First-principles data

According to r2SCAN meta-GGA, the (-111) surface of Hf2Ta4Rh5Ir2Sb7 [P1] (remark: may be polar) has a surface energy of 1.8 J m-2.

According to r2SCAN+rVV10, orthorhombic MnNiF$_{8}$ [Pmmn, orthorhombic] has a net magnetic moment μ of 0.0 μB per atom.

According to r2SCAN meta-GGA, a tetragonal SnGaTa(112) slab [P4/nmm, tetragonal] has a vacuum work function of 4.5 eV.

According to r2SCAN+U, monoclinic Ti$_{5}$Tl$_{2}$O$_{11}$ [P2$_{1}$/m, monoclinic] has a crystal density of 4.35 g/cm^3 and a ΔE vs. competing phases of 31 meV per atom.